compound	symmetry	case	theory	remark	result
Sc2IrAl	Fm-3m	Y_Sc center, 1 in 16	hybrid DFT (HSE06)	-	energy of substitution 0.68 eV
NiV2F12	P-1	neutral Ni_V center, 45-atom cell, from the pure elements	DFT (r2SCAN)	doubtful: it includes the strain energy of another functional's geometry	ΔEf 9.18 eV
ZrSn4S7Se3	P3m1	neutral S_i center, 45-atom cell, from the pure elements	DFT (LDA)	doubtful: it includes the strain energy of another functional's geometry	ΔEf 0.43 eV
Ag4Hg2Sn2Se7S	Pm	-	DFT (PBEsol)	-	ΔE_mix vs. Pmn21 Ag2HgSnSe4 and Pmn21 Ag2HgSnS4 -0.143 meV/atom
AgCuF6	R-3	-	r2SCAN+rVV10	doubtful	electron effective mass m* 2.13 m₀
InTeS2	R-3m	-	OFR2	-	near-Fermi-level density of states (DOS, window half-width ≈ 0.2 eV) 0.365 states/eV per atom; ⟨vF⟩ 5.081 10⁵ m/s
(100)-oriented V2O3 surface	C2/m	9.9 Å film	hybrid DFT (HSE06)	doubtful: it includes the strain energy of another functional's geometry	specific surface energy 1.15 J m-2
Ag3PtAlGa	Pm	-	WC	-	theoretical VBM–CBM gap 0.00 eV